First-principles data

| crystal | symmetry | case | theory | bulk elastic modulus [GPa] |
|---|---|---|---|---|
| HgPd₂Sr | P6₃/mmc, No. 194 | without spin polarization | r2SCAN | 45 |
| rock-salt BiLu | - | - | PBE | 55 |